{"formula": "TiNb2MoC4", "sg": "P21/m", "xc": "r²SCAN", "heat of formation [eV atom⁻¹]": -0.56}
{"formula": "tetragonal Fe₂Co₄SiAs", "sg": "No. 123", "xc": "r²SCAN", "largest atom-resolved magnetic moment [Bohr magnetons]": 3.17, "μ_0M_s [T]": 1.63, "magnitude of the spin polarisation of the Fermi-level density of states [%]": 18, "lowest energy among non-FM spin configurations, referenced to FM [meV per magnetic atom]": 191}
{"formula": "NH4Cd2ClF4", "sg": "Pmmn", "xc": "r²SCAN", "elastic shear modulus [GPa]": 12, "Young's modulus (Y) [GPa]": 34}
{"formula": "monoclinic Sc₆AsSe₅", "sg": "No. 12", "xc": "r2SCAN+rVV10", "heat of formation [eV atom⁻¹]": -1.83}
{"formula": "LaMo6S8", "sg": "R-3", "case": "(11-20) surface, slab: large", "xc": "r²SCAN", "DFT-r2SCAN adsorption energy of atomic carbon [eV]": 3.61, "DFT-r2SCAN adsorption energy of atomic oxygen [eV]": 0.05, "r2SCAN adsorption energy of C relative to that of O [eV]": 3.56}
{"formula": "YScS3", "sg": "Pnma", "case": "(100) surface", "xc": "r2SCAN+rVV10", "surface formation energy [J/m2]": 1.00}
{"formula": "monoclinic Cs₃K₂Sr₂Ta₂O₈F₃", "sg": "No. 12", "xc": "r²SCAN", "net spin moment [μ_B/atom]": 0.00}
{"formula": "(0001) trigonal Ti₂Ag₃C surface", "sg": "No. 164", "xc": "the study of adsorption in HSE06+D4 (starting from r2SCAN's structures)", "remark": "on one of two sides that nearly tie", "energy change on oxygen adsorption using the HSE06 hybrid functional with Grimme's D4 dispersion [eV]": 2.51}
{"formula": "tetragonal Ru₂Nb₃O₁₀", "sg": "No. 136", "xc": "r²SCAN", "heat of formation [eV atom⁻¹]": -2.32}
{"formula": "HgCdBe2Se4", "sg": "I-4", "xc": "r2SCAN+rVV10", "ionisation energy of a hydrogen-like donor [meV]": 19.1, "donor Bohr radius [Å]": 32.4, "static dielectric constant for point-charge screening": 11.7}
{"formula": "Li3GaGeSe5", "sg": "Pna21", "xc": "r²SCAN", "atomic volume [Å3/atom]": 23.7}
{"formula": "triclinic Pd₁₉Ga₂Te₃₀Br₆", "sg": "No. 2", "xc": "r2SCAN+rVV10", "net spin moment [μ_B/atom]": 0.00}
{"formula": "(110) orthorhombic AcCdSbSe surface", "sg": "No. 59", "xc": "r2SCAN+rVV10", "surface formation energy [J/m2]": 0.72}
{"formula": "orthorhombic Ba₆Ti₄O₁₃(O₂)", "sg": "No. 51", "xc": "r2SCAN+rVV10", "calculated electronic band gap [eV]": 2.28}
{"formula": "orthorhombic SrPdO₃", "sg": "No. 61", "xc": "HSE06", "calculated smallest direct gap [eV]": 3.52}
{"formula": "tetragonal SrCu₂Si₂", "sg": "No. 139", "xc": "PBEsol", "bulk elastic modulus [GPa]": 95}
{"formula": "(001) tetragonal Pd₂Cu₃Hg₂ surface", "sg": "No. 107", "xc": "RPBE", "DFT (RPBE) adsorption energy for O* [eV]": 1.11, "RPBE adsorption energy of OOH [eV]": 3.80, "difference in adsorption energy (O minus OOH) calculated with the RPBE functional [eV]": -2.69}
{"formula": "monoclinic (CO₂)₂(SO₃)", "sg": "No. 5", "xc": "r2SCAN+rVV10", "atomic volume [Å3/atom]": 14.0}
{"formula": "(010) monoclinic Mg₄MnTaN₆ surface", "sg": "No. 8", "xc": "r²SCAN", "DFT-r2SCAN adsorption energy of atomic chlorine [eV]": -0.96}
{"formula": "cubic ScO", "sg": "No. 225", "xc": "r2SCAN+rVV10", "density [g/cm^3]": 4.65, "atomization energy per atom [eV atom⁻¹]": 6.72, "density of states at the Fermi level [per eV per atom]": 0.446}
{"formula": "monoclinic Mg₃NiO₄", "sg": "No. 8", "xc": "r2SCAN+U", "atomic volume [Å3/atom]": 11.9}
{"formula": "rhombohedral Mg₃Mn₃V₄O₁₆", "sg": "No. 155", "xc": "r2SCAN+U", "bulk elastic modulus [GPa]": 111}
{"formula": "(100) monoclinic AgTaO₃ surface", "sg": "No. 15", "xc": "r²SCAN", "ionisation energy [eV]": 5.86}
{"formula": "tetragonal Fe₄B", "sg": "No. 114", "xc": "r²SCAN", "density [g/cm^3]": 7.24, "energy relative to the most stable decomposition products [meV/atom]": 168, "atomization energy per atom [eV atom⁻¹]": 4.95, "density of states at the Fermi level [per eV per atom]": 0.50, "observed": "Fe4B (amorphous): density = 7388 kg/m³ (as-quenched)"}